crystal; space group; system; functional; remark; ΔHf [eV per atom]
Bi₂Gd₃MnPb₃; No. 193; -; PBE+U; -; -0.33
AsGa₂P; No. 46; -; vdW-DF-cx; doubtful: it includes the strain energy of another functional's geometry; -0.34
NiPdSi; No. 194; -; revPBE; -; -0.46
Cd₃NiS₄; No. 38; -; GGA-PBE; -; -0.44
AlGaMgO₄; No. 160; -; LDA; -; -2.62
GeO₈SiSn₂; No. 82; -; GGA-PBEsol; -; -1.87
Cr₂O₃S₃Y₂; No. 115; -; GGA-PBEsol; -; -1.80
CK₂Pb₂S; No. 156; -; GGA-PBE; -; 0.23
Al₂O₆SnSr; No. 121; -; GGA-PBE; doubtful: it includes the strain energy of another functional's geometry; -2.36
Ge₄TaV; No. 26; -; LDA; -; -0.18
CdO₂Zn; No. 8; P1 ordering, 54% unlike pairs; LDA; doubtful: it includes the strain energy of another functional's geometry; -1.39
FeS₅Th₂; No. 15; ferromagnetically ordered; LDA; doubtful: it includes the strain energy of another functional's geometry; -1.67
As₂B₃GaN₂; No. 156; -; GGA-PBE; doubtful: it includes the strain energy of another functional's geometry; 0.04
Al₂O₆Te; No. 113; -; PBEsol+D3; doubtful: it includes the strain energy of another functional's geometry; -2.11
GeS₄Se₄Sn₃; No. 164; -; vdW-DF; -; -0.32
NbO₆ScSr₂; No. 123; -; GGA-PBEsol; -; -3.16